formula; system; theory; remark; harmonic wavenumber (intensity-weighted mean) [cm-1]
α-cristobalite SiO2(101) with 4.9 single silanols per nm²; band of the umbrella of CH3 bonded to N (4 modes per cell) at the reacting site after the step O-SiMe3* + SiH(NMe2)3 → O-SiH(NMe2)2* + SiMe3(NMe2) (earlier: SiMe3(NMe2) binds at O-H and loses NMe2 as HNMe2), 1.6 nm² cell; rev-vdW-DF2; "such values missed their lab check in r2SCAN+rVV10; the product may have lower forms"; 1408